Calculated properties

| crystal | symmetry | case | method | remark | mean electron mass [m_e] | measured |
|---|---|---|---|---|---|---|
| W$_{3}$MoS$_{6}$Se$_{2}$ | No. 8 | uniaxial strain ∥ [001]: +1.6% | rev-vdW-DF2 | doubtful | 0.55 | - |
| ZrHf$_{3}$S$_{5}$Se$_{3}$ | No. 8 | biaxially strained by +0.5% in the (100) plane | PBE+D3(BJ) | - | 0.52 | - |
| Al3InN4 | Pm-3m | - | WC | - | 0.37 | - |
| TiMg$_{4}$SiO$_{8}$ | No. 216 | - | SCAN | doubtful | 3.88 | - |
| Ga2O3 | Pbcn | - | GGA-PBEsol | - | 0.21 | Ga2O3 (β, C2/m): electron mass 0.28 m_e (isotropic average, n-type, optical Hall effect) |
| Tl5Cl9 | R-3c | at 6 GPa | DFT-LDA | - | 0.30 | - |
| YCoO3 | R-3c | - | TPSS | doubtful | 2.38 | - |
| yttrium thallium zinc phosphide (Y$_{3}$TlZnP$_{4}$) | No. 215 | - | GGA-PBE | - | 0.68 | - |
| HfSiC$_{2}$ | No. 156 | - | GLLB-SC | - | 0.83 | - |
| Sn$_{3}$Se$_{2}$O$_{4}$ | No. 5 | - | GGA-PBE | - | 0.28 | - |
| rubidium tin bromide (RbSnBr$_{3}$) | No. 221 | - | PBE+D3(BJ)+SOC | doubtful: the gap is so narrow that the bands may be inverted | 0.06 | - |
| lutetium scandium tantalum oxide (LuScTa$_{2}$O$_{8}$) | No. 3 | biaxially strained by -1.5% in the (001) plane | GGA-PBE | doubtful | 1.91 | - |
| 2H-WS$_{2}$ | - | biaxially strained by +3% in the (0001) plane | optB88-vdW | - | 0.45 | - |
| barium titanium manganese oxide (Ba$_{2}$TiMnO$_{6}$) | No. 225 | - | r²SCAN | not the ground state; doubtful | 0.41 | - |
| Zn2InAl3O8 | Cm | -4.5% biaxial strain in the (100) plane | PBE+D3(BJ) | - | 0.31 | - |
| ordered SnBr$_{0.5}$I$_{1.5}$ | No. 156 | - | BLYP+D3 | - | 0.46 | - |
| rubidium potassium calcium fluoride (RbKCa$_{2}$F$_{6}$) | No. 225 | uniaxial strain ∥ [001]: +2% | GGA-PBE | - | 0.54 | - |
| ordered In$_{0.5}$Al$_{0.5}$N | No. 156 | uniaxial strain ∥ [1$\bar{1}$00]: +0.75% | GGA-PBEsol | - | 0.14 | - |
| GaAl4As5 | R3m | - | DFT-LDA | - | 0.10 | - |
| barium aluminum tantalum oxide (Ba$_{2}$AlTaO$_{6}$) | No. 123 | - | DFT-LDA | doubtful | 0.40 | - |
| cesium silver yttrium chloride (Cs$_{2}$AgYCl$_{6}$) | No. 225 | uniaxial strain ∥ [001]: +3% | GGA-PBEsol | - | 0.37 | - |
| PI3 | R-3 | at 2 GPa | r2SCAN+D3(BJ) | - | 0.51 | - |
| GeSi$_{2}$O$_{6}$ | No. 21 | using the SnSi$_{2}$O$_{6}$ cell parameters | GGA-PBE | - | 0.51 | - |
| potassium scandium titanium oxide (KScTi$_{2}$O$_{6}$) | No. 25 | - | GGA-PBE | doubtful | 1.50 | - |